- Mg₄STe₃ (space group Cm, #8), +1% isotropic strain within the (001) plane: PBE0 calculated minimum vertical band gap 3.343 eV
- Na₂PbBr₄ (space group Cmmm, #65): DFT (PBEsol) hole conductivity effective mass (directional harmonic mean) 1.282 m_e, VRH shear modulus G 7.55 GPa, isotropic Young's modulus in the Voigt–Reuss–Hill (VRH) scheme 18.93 GPa, Poisson's ratio (Voigt–Reuss–Hill average) 0.254, polycrystalline P-wave velocity 2.284 km/s
- MgHg₂Zn₂Se₅ (space group Imm2, #44): DFT (PBEsol) atomic volume 25.6 Å³/atom
- Cs₂HgGeS₄ (space group C2, #5), keeping the Cs₂HgSnS₄ lattice: DFT (PBEsol) lowest ω_opt(Γ) (< 0 if imaginary) 32.61 cm^-1, direction-averaged optical dielectric constant 5.163, zero-frequency electronic refractive index (directional average) 2.272
- HP-Bi2O3 (space group P31c), +1.6% biaxial strain in the (10-10) plane: r²SCAN+rVV10+SOC calculated VBM–CBM gap 1.98 eV; vs experimental value: Bi2O3 (phase not stated): band gap = 2.8 eV (n-type electrode)
- K₂GeCl₆ (space group I4/m, #87), shear strain of +3% between the [100] and [001] directions: DFT (PBEsol) E(ε) − E(0) 0.380 meV/atom, shearing stress 0.153 GPa
- PbGe₄C (space group I-4m2, #119), at 3 GPa: DFT (r2SCAN) mean density of states in a window of roughly ±0.2 eV centred on E_F 0.249 states/eV per atom
- BaLuO₂Cl (space group P4mm, #99): DD-r²SCANH calculated VBM–CBM gap 5.95 eV
- Ti₃Pd₅ (space group P4/mmm, #123), (110) biaxial strain, ε_∥ = +1.6%, ε_⊥ = 0: DFT (r2SCAN) (remark: without LO-TO splitting) maximum zone-center phonon frequency (no LO-TO splitting) 247 cm^-1
- Zn₂AlGa₃O₈ (space group R-3m, #166): MACE-MPA-0 (machine-learned potential) VRH shear modulus G 77.03 GPa, isotropic Young's modulus in the Voigt–Reuss–Hill (VRH) scheme 200.7 GPa, highest zone-center phonon frequency of the computed cell 661.7 cm^-1, formation energy referenced to the Fd-3m phases of ZnGa₂O₄ and ZnAl₂O₄ 7.085 meV/atom, Poisson's ratio (Voigt–Reuss–Hill average) 0.303, polycrystalline P-wave velocity 6.999 km/s
- TiMnTe₄ (space group P-3m1, #164): r²SCAN+rVV10 formation enthalpy -0.62 eV atom⁻¹
- In₃GaSe₄ (space group R3m, #160), uniaxial [11-20] strain of -1.6%: r²SCAN+D3(BJ) cell parameter a 3.949 angstrom, cell parameter along the c axis 50.35 angstrom, ρ_calc 5.405 g cm⁻³, ⟨d_NN⟩ 2.591 angstrom, shortest Ga–neighbor distance in the first coordination shell 2.507 angstrom, largest Ga–ligand distance in the first coordination shell 2.614 angstrom